[HISS+SOC] W2SrO6 (C2/m, no. 12), (001)-plane biaxial strain: -0.5%: lowest Γ-point phonon frequency excluding acoustic modes (imaginary reported as negative) = 115.2 1/cm
[r²SCAN+rVV10] NiPdGe (P4/nmm, no. 129): average DOS within approximately ±0.2 eV of the Fermi level = 0.160 states/eV per atom
[PET-OMAD-S (machine-learned potential)] Au2IrCd3 (P4/mmm, no. 123): cell volume per atom = 17.5 A^3/atom
[AM05] SnCr2MnO6 (R3, no. 146): largest on-site spin moment = 4.316 μ_B
[HSE12s] Nb2ZrN (P4/nmm, no. 129): computed bandgap = 0.00 eV
[GLLB-SC] SrCa2N2 (P-3m1): orientationally averaged effective hole mass (harmonic average) = 1.886 m0
[DFT-r2SCAN] AuPt2Ru (P4/mmm, no. 123): 300 K lattice-scattering resistivity in the basal plane = 14.36 uOhm cm, 300 K lattice-scattering resistivity along c = 19.28 uOhm cm, dimensionless electron–phonon coupling λ_el-ph = 0.489, electronic mean free path at T = 300 K = 5.421 nm
[DFT-HSE06] AlLiRb2F6 (P-3m1, no. 164): computed bandgap = 9.13 eV
[AM05+SOC] Pb2RhRuBa2 (P-4m2, no. 115): computed bandgap = 0.00 eV
[HLE17] BeNaAs (P63/mmc, no. 194): computed bandgap = 2.22 eV
[DFT-HSE06] ordered Cd0.5Zn0.5S (P-4m2, no. 115), under 1.5 GPa: computed bandgap = 2.63 eV
[DFT-r2SCAN] Sn2CdBeAs4 (I-4, no. 82): formation energy = -0.21 eV atom⁻¹
[DFT-PBEsol] Hf2ZrPt (P4/mmm): cell volume per atom = 19.6 A^3/atom
[DFT-r2SCAN] Mg3Sr3As4P2 (P-62m) (remark: doubtful: the cells may differ in a second way, such as a distortion that only some of them made, so their differences needn't come from the stated change): cell volume per atom = 25.0 A^3/atom
[DFT-r2SCAN] gallium orthoniobate (GaNbO4) (F-43m, no. 216), +1.5% [110] uniaxial strain: mean clamped-ion dielectric constant = 2.352, directionally averaged long-wavelength refractive index = 1.534
[DFT-HSE06] TiHf3CN3 (I4mm, no. 107): average DOS within approximately ±0.2 eV of the Fermi level = 0.239 states/eV per atom